Cu4TiTe4 (P-43m), (100) surface
functional: r2SCAN meta-GGA
surface energy σ: 0.33 J/m2

Heusler ScNi2Sn (Fm-3m), (110) surface, no spin
functional: r2SCAN meta-GGA
surface energy σ: 1.37 J/m2

N6Si2Sr5 (C2/c, #15), (1 1 0)-oriented surface
functional: r2SCAN meta-GGA
surface energy σ: 0.95 J/m2

NiO(OH) (Cm), (001) surface
functional: r2SCAN+U+rVV10
remark: may be polar
surface energy σ: 0.66 J/m2

Fe4Ni3 (P-1, #2), (0 1 2)-oriented surface
functional: r2SCAN+rVV10
surface energy σ: 2.79 J/m2

In7La3Pt4 (C2/m, #12), (2 0 -1)-oriented surface
functional: r2SCAN meta-GGA
surface energy σ: 0.98 J/m2

Ba2ClCuO2 (R-3m, #166), (0001)-oriented surface
functional: r2SCAN meta-GGA
surface energy σ: 0.48 J/m2

titanium(IV) nitrate (P2_1/c, #14), (1 1 0)-oriented surface
functional: r2SCAN+rVV10
surface energy σ: 0.13 J/m2

Bi5S7 (C2/m, #12), (0 0 1)-oriented surface
functional: r2SCAN+rVV10
surface energy σ: 0.33 J/m2

Be3Rh4Ti (P4/mmm, #123), (2 1 0)-oriented surface
functional: r2SCAN meta-GGA
surface energy σ: 2.62 J/m2

Zr2N (P42/mnm), (110) surface
functional: r2SCAN+rVV10
surface energy σ: 2.41 J/m2

SnV3 (Cmcm, #63), (1 1 0)-oriented surface
functional: r2SCAN meta-GGA
surface energy σ: 1.58 J/m2

AlCo3Lu2 (R-3m, #166), (10-11)-oriented surface
functional: r2SCAN meta-GGA
surface energy σ: 1.84 J/m2

BiPd6Zr (P4/mmm, #123), (0 0 1)-oriented surface
functional: r2SCAN meta-GGA
surface energy σ: 1.04 J/m2

Ni8Si2Zn (Immm, #71), (1 1 4)-oriented surface, ISPIN = 1
functional: r2SCAN meta-GGA
surface energy σ: 2.16 J/m2

Bi3Ca5O (I4/mcm, #140), (2 1 3)-oriented surface
functional: r2SCAN meta-GGA
surface energy σ: 0.66 J/m2